Formula & Symmetry & System & Theory & Volume [A^3/atom] \\
\hline
InGaAl5P7 & R3m & -1% biaxial strain in the (0001) plane & PET-OMat-S (machine-learned potential) & 21.3 \\